In3BiSe(010) slab (P21/m, no. 11), thickness t = 8.9 Å; HSE; calculated electronic band gap: 0.48 eV
Ba8Au2AgP (P2/m, no. 10), neutral Au vacancy defect (VAu), 24-atom simulation cell, with respect to the elemental phases; TM (remark: doubtful: it includes the strain energy of another functional's geometry); ΔEf: 1.12 eV
MgNi2Si2, slab cut parallel to the (100) plane, ca. 11 Å thick, in the ordered crystal's own setting, outermost Mg sites occupied by Cd; HSE; calculated electronic band gap: 0.00 eV
beta-Cu3V2O8; PBEsol0 (remark: not the ground state); calculated ε(lowest unoccupied) − ε(highest occupied): 3.219 eV; highest spin moment of any atom: 0.735 μB
Ti5MoC6 (C2/m, no. 12); MS-B86bl (remark: doubtful: it includes the strain energy of another functional's geometry); ΔEf: -0.79 eV/atom
Li2SrSe2(11-20) slab (P-3m1, no. 164), thickness t = 6.4 Å; HSE12s; calculated electronic band gap: 3.17 eV
Ti4AgZn (P4/mmm, no. 123); GGA-PBEsol; B0: 125 GPa
MgB7 (C2/m, no. 12), B-site Cl (ClB) (site 1 of 5), site fraction 1/56; r2SCAN+D3(BJ)-ATM; ΔE_sub: 7.37 eV
ZrNi3Ge2Si2 (Pm, no. 6), neutral Ni on the Zr site (NiZr), 32 atoms/cell; MGGAC; density of states within about 0.4 eV of the Fermi energy: 0.466 states/eV per atom
BaSrPBr (R3m, no. 160); HSE; calculated largest eigenvalue gap in the neighborhood of the Fermi level: 2.022 eV; calculated ε(lowest unoccupied) − ε(highest occupied): 2.022 eV
GaAl4B3P8 (Cm, no. 8); r²SCAN; lattice constant a: 12.69 Å; unit-cell parameter b: 7.260 Å; cell length c: 6.254 Å
MgCuP (P4/nmm, no. 129); HSE; calculated Eg^dir: 1.165 eV